Simulation summary

1. Ba$_5$Sn$_2$As$_6$ [Pbam]: r²SCAN+rVV10 shortest Sn–As distance 2.62 Å, shortest Ba–As distance 3.24 Å
2. Cu3ZnCo4O12 [Im-3]: r²SCAN+U shortest Cu–O distance 1.84 Å, shortest Co–O distance 1.88 Å, shortest Zn–O distance 2.47 Å
3. Li$_3$CuNi$_2$O$_6$ [C2/m]: r²SCAN+U shortest Ni–O distance 1.90 Å, shortest Cu–O distance 1.96 Å, shortest Li–O distance 2.02 Å
4. Hf$_3$Ga [Cmcm]: r2SCAN shortest Hf–Ga distance 2.81 Å
5. Mg$_4$Rh$_2$In$_5$ [P2/m]: r2SCAN shortest Mg–Rh distance 2.65 Å, shortest Rh–In distance 2.70 Å, first-neighbor distance r(In–In) 3.03 Å
6. GdYO$_2$ [P6$_3$/mmc]: r2SCAN shortest Gd–O distance 2.24 Å, shortest Y–O distance 2.32 Å
7. Nd4NI3Cl2 [C2/m]: r²SCAN+rVV10 shortest Nd–N distance 2.45 Å, shortest Nd–Cl distance 2.81 Å, shortest Nd–I distance 3.19 Å
8. C$_{11}$H$_{20}$AuClN$_2$ [C2/c]: r²SCAN+rVV10 shortest H–C distance 1.07 Å, shortest N–C distance 1.36 Å, shortest Au–C distance 1.98 Å, shortest Au–Cl distance 2.29 Å
9. Ni$_2$RuZn [P4/mmm]: r2SCAN shortest Ni–Zn distance 2.54 Å, shortest Ni–Ru distance 2.56 Å
10. Au6Zn2In [C2/m]: r2SCAN shortest Au–Zn distance 2.68 Å, shortest Au–In distance 2.79 Å
11. Ca$_8$RhAu$_2$ [C2/m]: r2SCAN shortest Ca–Rh distance 2.75 Å, shortest Ca–Au distance 2.98 Å
12. CuPdO$_2$ [Pmna]: r²SCAN+U shortest Cu–O distance 1.95 Å, shortest Pd–O distance 2.02 Å